Calculated properties

Within LDA, an ultrathin sheet of zirconium(I) chloride (R$\bar{3}$m, no. 166) (number of layers: 2) is found to have a calculated bandgap of 0.00 eV.
Within r2SCAN, CsRbSnCl$_{6}$ (F$\bar{4}$3m, no. 216) is found to have an average high-frequency dielectric constant of 2.733, a polarization-averaged long-wavelength refractive index of 1.653 and a birefringence (n$_{e}$ − n$_{o}$) of 0.000.
A neutral vacancy on the O sublattice (V$_{\mathrm{O}}$) (next to 2 Nb) in Pb$_{2}$TiNbO$_{6}$ (P4/mmm, no. 123) (supercell of 30 atoms) was studied in PBEsol, where its DOS within ~0.4 eV of E$_{F}$ equals 0.289 states/eV per atom.
palladium disulfide (010) (Pbca, no. 61) (11.2 Å thin film) was studied in LDA, where its specific surface energy equals 0.81 J/m2.
Within LDA, the (11-20) surface of GaAlNAs (P3m1) (7.0 Å film) is found to have a specific surface energy of 0.25 J/m2.
Within PBEsol, epsilon-FeSi-type nickel monosilicide (001) (8.9 Å thin film) is found to have a DOS within ~0.2 eV of E$_{F}$ of 0.312 states/eV per atom.
Within PBE+D3(BJ), substitutional Ge on the Al site (Ge$_{\mathrm{Al}}$) (site 3 of 3) in Tl$_{3}$Al$_{3}$Se$_{5}$Te (Cm, no. 8) (1 of 9 replaced) is found to have a substitution energy of 1.28 eV.
Within LDA, ordered SnS$_{1.5}$Se$_{0.5}$ (R$\bar{3}$m, no. 166) is found to have a calculated largest spacing between adjacent energy levels near the Fermi level of 0.497 eV and a calculated occupied-unoccupied gap of 0.497 eV.